Within r²SCAN+rVV10, Y8GaTe4Se3 in R-3m is found to have a ρλ along the worst axis of 57.6 ×10⁻¹⁶ Ω m². Within DFT-r2SCAN, La4Mg7Sn6 in C2/m is found to have an E_form of -0.6 eV per atom. In5Sn2Bi in Pbam was studied in DFT-r2SCAN, where its real part of the dielectric function at 633 nm equals -22 and its imaginary dielectric function ε2(633 nm) equals 27. Within DFT-r2SCAN, Ca2IrCu3Ge4 in P-4m2 is found to have a reflectivity at 450 nm of 39 %, a reflectivity at 550 nm of 58 %, a reflectivity at 633 nm of 70 % and a reflectivity at 650 nm of 71 %. Within DFT-r2SCAN, LaScNiP2 in P63mc is found to have a nickel 3d band centre (filled states only, Fermi level at zero) of -2.27 eV, a phosphorus 3p occupation number per atom of 3.9 and a phosphorus 3p band centre (filled states only, Fermi level at zero) of -3.36 eV. Within DFT-r2SCAN, Ni5B2 in C2/c is found to have a zz component of the B electric-field-gradient tensor in its principal axis system of -0.33 ×10²¹ V/m², a η of the EFG at B of 0.33, a magnitude of CQ(B) of 0.326 MHz and a highest-frequency B NQR line of 0.166 MHz. Within DFT-HSE06, RbNaLiBi in R3m is found to have a calculated minimum direct band gap of 0.27 eV and a calculated Eg (with SOC) of 0.00 eV. Sr4SnS5 in I4 was studied in r²SCAN+rVV10, where its average Sr Bader charge equals 1.52 e, its average Sn Bader charge equals 1.01 e and its average S Bader charge equals -1.42 e. BiIn2Se4I in Pnma was studied in r²SCAN+rVV10, where its density of states effective mass for electrons equals 1.1 m0, its CB effective density of states at room temperature equals 2.7e+19 cm^-3, its gap to the next-higher conduction band equals 0.00 eV, its hole effective mass equals 1.9 m0, its DOS effective mass m*_DOS (holes) equals 5.9 m0 and its valence band effective density of states Nv at room temperature equals 3.6e+20 cm^-3. BaSc3(BO3)4 in R32 was studied in DFT-r2SCAN, where its average Ba Bader charge equals 1.64 e, its average Sc Bader charge equals 2.18 e, its average B Bader charge equals 2.42 e and its average O Bader charge equals -1.49 e. Na3Sc3TiTe8 in R-3m was studied in r²SCAN+rVV10, where its total DOS at the Fermi energy calculated with SOC equals 0.10 per eV per atom. AgCu3F7 in C2/m was studied in r²SCAN+U, where its energy above the convex hull equals 73 meV/atom and its ρ equals 5.30 g cm⁻³. C4H10ClNO3 in P21 was studied in r²SCAN+rVV10, where its elastic stiffness C46 equals 1.0 GPa. Ga12Al6Sn in R-3m was studied in DFT-r2SCAN, where its calculated VBM–CBM gap equals 0.0 eV. Within DFT-r2SCAN, BaSr3N2H2 in Cm is found to have a calculated VBM–CBM gap of 1.9 eV. Al2Te5 in C2/m was studied in r²SCAN+rVV10, where its mean Al Bader volume equals 8.5 Å^3 and its mean Te Bader volume equals 42.1 Å^3. Within r²SCAN+rVV10, C17H15ClO5 in P-1 is found to have a density of states effective mass for electrons of 6.1 m0, a CB effective density of states at room temperature of 3.8e+20 cm^-3, a gap to the next-higher conduction band of 0.28 eV, a DOS effective mass m*_DOS (holes) of 16 m0, a valence band effective density of states Nv at room temperature of 1.6e+21 cm^-3 and a valence-band separation Ev1 − Ev2 of 0.00 eV. Hf3ZrSi4 in Pm was studied in DFT-r2SCAN, where its interband part of Im ε(ω) at a photon energy of 3 eV equals 14 and its interband part of Im ε(ω) at a photon energy of 5 eV equals 13. Ti2CoCu in Fm-3m was studied in DFT-r2SCAN, where its Ti atomic magnetic moment μ(Ti) equals -0.48 Bohr magnetons, its Co atomic magnetic moment μ(Co) equals 1.56 Bohr magnetons and its Cu atomic magnetic moment μ(Cu) equals -0.08 Bohr magnetons. SrPd5Ga2 in Immm was studied in DFT-r2SCAN, where its G-modulus equals 42.5 GPa, its E-modulus equals 113 GPa, its Poisson's ratio (μ) equals 0.33, its ρ equals 8.82 g cm⁻³, its B equals 110 GPa and its elastic anisotropy (universal index) equals 0.35. Ta2NiGe in P-1 was studied in DFT-r2SCAN, where its plasma energy ħω_p equals 2.69 eV, its root-mean-square Fermi velocity equals 2.52 ×10⁵ m/s, its ρλ equals 18.7 ×10⁻¹⁶ Ω m², its smallest principal plasma frequency equals 2.46 eV, its Drude plasma energy (maximum over directions) equals 3.01 eV and its figure of merit ρλ along the optimal transport axis equals 15.3 ×10⁻¹⁶ Ω m². Within DFT-r2SCAN, Sr3Mg4Ga4 in Immm is found to have an interband part of Im ε(ω) at a photon energy of 0.5 eV of 38, an interband part of Im ε(ω) at a photon energy of 0.75 eV of 37, an interband part of Im ε(ω) at a photon energy of 1 eV of 29, an interband part of Im ε(ω) at a photon energy of 1.25 eV of 18, an interband part of Im ε(ω) at a photon energy of 1.5 eV of 19 and an interband part of Im ε(ω) at a photon energy of 2 eV of 11. AgInZrS4 in Imma was studied in DFT-r2SCAN, where its sulfur 3p occupation number per atom equals 4.7 and its centroid of the occupied S 3p PDOS (E_VBM = 0) equals -2.59 eV. PaNiAs in P-6m2 was studied in DFT-r2SCAN, where its absorption cross section per unit volume of a small sphere in water from 400 to 700 nm equals 13 μm²/μm³ and its absorption cross section per unit volume of a small sphere in water from 700 to 1350 nm equals 5.4 μm²/μm³.